La2Ru3Pt3B4 (P6/mmm), -3% biaxial strain in the (10-10) plane, other dimensions held; optB88-vdW; density of states within about 0.4 eV of the Fermi energy: 0.420 states/eV per atom
Hf1 N3 Ti2 (C2/m); r2SCAN+SOC; density of states within about 0.4 eV of the Fermi energy: 0.367 states/eV per atom; total-energy difference E − E(ordered P2/m): -0.145 meV atom⁻¹
PtNiAl2 (P21); SCAN; average volume per atom: 13.1 A^3/atom
ordered AlP0.5As0.5 (R3m), +1.5% (0001) biaxial strain; r2SCAN; total energy per atom referenced to zero strain: 5.447 meV atom⁻¹; average in-plane normal stress (+ tensile, − compressive): 2.670 GPa
ordered W0.5Mo0.5N (Pmm2), -1.5% uniaxial deformation along [100]; vdW-DF-cx; density of states within about 0.2 eV of the Fermi energy: 0.517 states/eV per atom; Fermi-surface average of v_F: 5.568 10⁵ m/s; total energy per atom referenced to zero strain: 4.141 meV atom⁻¹; stress along the uniaxial loading direction (positive for tension): -8.941 GPa
ordered WS1.25Se0.75 (P3m1); GFN1-xTB (tight binding); m_h* (harmonic average over directions): 0.775 m₀
AgInSn2 (P-6m2); MACE-MPA-0 (machine-learned potential); Hill shear modulus: 7.77 GPa; E_VRH: 21.97 GPa; C11: 49.12 GPa; C12: 41.44 GPa; C13: 35.02 GPa; C33: 59.32 GPa
ordered TiSi0.5Ge0.5 (Pmmm); LDA; density of states within about 0.2 eV of the Fermi energy: 0.566 states/eV per atom; Fermi-surface average of v_F: 3.921 10⁵ m/s
K3NaAu8 (P3m1); PBEsol (remark: doubtful: it includes the strain energy of another functional's geometry); formation energy: -0.23 eV per atom
Al1 Bi3 Ga2 (I-4m2); PW91 (remark: doubtful); density of states within about 0.2 eV of the Fermi energy: 0.060 states/eV per atom
K2CaNI (P4/mmm); PBE; formation energy: -0.54 eV per atom
C1 Nb6 P5 (P2/m), at a pressure of 9 GPa; TPSS; computed band gap E_g: 0.00 eV